Computed values

* reaction Cu(hfac)(vtms)(g) + Al(CH3)3(g) → Cu(s) + Al(hfac)(CH3)2(g) + vtms(g) + CH3(g), hfac: hexafluoroacetylacetonate, vtms: vinyltrimethylsilane, SiC5H12: optB88-vdW//rev-vdW-DF2 (remark: this method missed its lab check, putting depositions too far uphill) electronic contribution to the reaction energy -0.21 eV, Gibbs free energy change at 200 °C for gaseous reactants and products each at 1 bar -1.00 eV, Gibbs free energy change at 300 °C for gaseous reactants and products each at 1 bar -1.15 eV, Gibbs free energy change at 400 °C for gaseous reactants and products each at 1 bar -1.29 eV